Simulation summary

crystal  case  method  remark  Ir 4f7/2 core-level binding energy relative to EF (calibrated against one experimental peak) [eV]  Ir 4f7/2 BE shift from the substrate signal [eV]  Ir 4f7/2 CLS in the initial-state approximation, relative to the substrate peak [eV]  final-state component of the Ir 4f7/2 CLS (referenced to the substrate line) [eV]
(111) surface of iridium with 25% of its fcc hollows occupied by oxygen in a 2×2 superstructure  surface Ir atom (bonded to O and 9 Ir, and to Cr of the adsorbate; 1.2 Å below the adsorbate-free surface's top heavy atom; one of 2 alike) beside reacted Cr(CO)6 (split into C4CrO4 (on Ir), CO2 (with O from the slab, with no bond to the surface) and CO (on Ir)), coverage 0.98 per nm²  r2SCAN ΔSCF on r2SCAN+rVV10 geometries  its lab check passed, but had no case like this; other products may be lower  60.56  -0.24  -0.26  0.02